DFT results

At the r²SCAN level, orthorhombic In2 O2 Y5 [Imma] shows an unscreened Drude plasma energy of 1.91 eV, an unscreened plasma energy (minimum over polarisation directions) of 1.61 eV, a lowest plasmon frequency of 8.97 eV, an absorptance averaged over the solar spectrum in the opaque limit of 52 %, a visible transmittance T_vis at a film thickness of 10 nm of 33 % and a spectral width of the hyperbolic regime of 0.00 eV.
According to r²SCAN, orthorhombic Mg2 Rh2 Ti1 [Cmmm] has an unscreened Drude plasma energy of 3.63 eV, an unscreened plasma energy (minimum over polarisation directions) of 2.64 eV, a lowest plasmon frequency of 9.91 eV, a plasmonic quality factor −ε1/ε2 at 633 nm of 0.05, an absorptance averaged over the solar spectrum in the opaque limit of 41 % and a visible transmittance T_vis at a film thickness of 10 nm of 25 %.